- WSe3 (Im-3), under biaxial strain of -1% in the (001) plane: r²SCAN volume 22.0 A^3/atom
- Cd2Hg2ZnS5 (I-4m2), under biaxial strain of -1% in the (001) plane: PBEsol volume 23.6 A^3/atom
- Ti3ReNi2 (P4/mmm), -1.5% strain applied along the [100] axis: r2SCAN+rVV10 electronic DOS in a window of about ±0.2 eV centered on the Fermi energy 0.994 states/eV per atom, strain energy 1.733 meV per atom, σ_uniaxial (tensile > 0) -3.018 GPa
- ScIrSn (F-43m): PBEsol volume 20.9 A^3/atom
- RbIBr2 (R-3m): PBEsol (remark: without LO-TO splitting) top zone-centre optical mode 170 1/cm
- WMo2S5Te (Cm): r2SCAN+D3(BJ) directionally averaged hole effective mass (harmonic mean) 0.846 m0
- Cd2MnI2Cl4 (C2/m): r2SCAN+rVV10 magnetic moment 0.56 μB/atom
- AuPS2 (Cm), +2.4% strain applied along the [001] axis: HSE06+D3 (remark: without LO-TO splitting) top zone-centre optical mode 694 1/cm
- Pb2Sn2SSe3 (Pmm2): r²SCAN (remark: without LO-TO splitting) top zone-centre optical mode 194 1/cm
- HfTi2Pt4Bi4 (I-42m): PBE0-1/3+SOC volume 22.8 A^3/atom
- LaYCo (Immm), at 4 GPa: r²SCAN d_max from Co to its first coordination shell 2.796 Å, relative volume variation -7.897 %
- CdSc2Se4 (P-42m), on the lattice of CdGa2Se4: r2SCAN+D3(BJ) mean clamped-ion dielectric constant 6.355, n_avg (long-wavelength limit, mean over directions) 2.521, extraordinary minus ordinary refractive index 0.007